First-principles data

Calculations on Bi substituting for Te in tetragonal Rb2KTeH [P4/mmm] (1 in every 8 substituted) with HSE06 (remark: doubtful) yield a largest spin moment on one atom of 0.692 μB.

Calculations on monoclinic Y12SiGeTe6Se4 [C2/m] with PET-MAD-S 1.6 (machine-learned potential) yield a transverse speed of sound in a polycrystal of 2.334 km/s and an elastic Debye temperature of 258.4 K.

Calculations on a (1 1 0)-oriented tetragonal Mn2AlSi surface [P4/mmm] (8.1 Å thin film) with HSE06 (remark: doubtful: it includes the strain energy of another functional's geometry) yield a surface energy of -0.6 J/m².

With HSE06, we obtain for Ge substituting for Ga in La2Cu2Ga [P4/mbm] (1 in 6) (remark: doubtful: it includes the strain energy of another functional's geometry) a substitution energy of -0.3 eV.

With r2SCAN, we obtain for a (11-20)-oriented trigonal MgPbSnSe3 surface [P3m1] (8.3 Å thin film) an ionization energy of 5.0 eV.

With LDA (VWN), we obtain for an atomically thin sheet of monoclinic MnAlTe4 [P2/m] (2L) a magnetic moment of 0.5 μB per atom.

With PET-OMAD-S (machine-learned potential), we obtain for Zn substituting for Mg in rhombohedral BaCa2Mg2Sn2 [R-3m] (1 in every 8 substituted) a substitution energy of -0.1 eV.

Calculations on a (1 0 0)-oriented orthorhombic InGaN2 surface [Pmc2_1] (8.3 Å thin film) with HSE06 yield a mean distance to the nearest neighbour of 1.962 Å, a distance between the film's outermost nuclei of 6.741 Å and a shortest distance between two atoms of 1.836 Å.

With OFR2, we obtain for tetragonal LaRuIrGa2 [I-4m2] a density of states within about 0.2 eV of the Fermi level of 0.415 states/eV per atom.

Calculations on a neutral vacancy on the S sublattice (4-fold site) in orthorhombic CaGaAlS4 [Cmcm] (supercell of 56 atoms) with HSE06 yield a theoretical widest gap near the Fermi level of 2.490 eV and a theoretical gap between filled and empty levels of 2.490 eV.

With HSE06, we obtain for the (110) surface of TiVMoCo [P4mm] (8.5 Å film) a theoretical band gap of 0.0 eV.

Calculations on orthorhombic Tl3Cd2I7 [Pbam] with PBEsol yield a formation energy of -0.8 eV per atom.